DFT results

[hybrid DFT (HSE06)] anatase (TiO2), vanadium substitutional on Ti, charge 0, spin 1/2, about Cs symmetry, nucleus: O with 2 Ti at 1.88 to 1.90 Å and 1 V at 2.08 Å, 2.08 Å from the atom with the most spin: isotropic hyperfine parameter a for ¹⁷O = 0.35 MHz, ¹⁷O dipolar hyperfine coupling T (A∥ = a_iso + 2T) = -3.15 MHz, C_Q(¹⁷O) = 1.79 MHz, η = 0.37, local spin population from Voronoi analysis = 0.017 electrons, net p-electron spin within the atom's projector augmented-wave sphere = 0.006 electrons
[rev-vdW-DF2] Ta-terminated (0001) face of θ-TaN, ordered monolayer of the amine C6H7N (R-NH2 → RNH2*, R = phenyl), 2-molecule cell, 3.84 molecules/nm² (remark: not checked against measurements): bare-surface work function Φ_0 = 5.28 eV
[DFT (PBEsol)] silicon (100)-(2×1) surface with one NH2 group and one hydrogen atom per dimer and the groups lined up on one side of the row, band of the symmetric N-H stretch of NH2 bonded to Si (2 modes per cell) at the reacting site before the step N-H* + Hf(NEtMe)4 → N-Hf(NEtMe)3* + HNEtMe, supercell cross-section 1.2 nm²: harmonic band position averaged over modes with intensities as weights = 3391 cm⁻¹
[rev-vdW-DF2] the reaction Ni(iPr-amd)2* → Ni(iPr-amd)* + iPr-amd* on Al/Ni-terminated NiAl(110) precovered with 8.5 H per nm², 1.64 nm² cell, iPr-amd: N,N'-diisopropylacetamidinate (remark: the barrier may be far too high, as the path may not begin at the reactant's lowest pose; the surface itself rearranges; DFT didn't follow the whole path): Ni-N bond length in the transition state (breaking bond) = 1.97 angstrom, rigid-slab imaginary frequency at the first-order saddle point, given as a positive number = 50 cm⁻¹, net adsorbate charge at the transition state from Bader analysis = -0.67 e, ZPE correction to E_a,fwd = 0.02 eV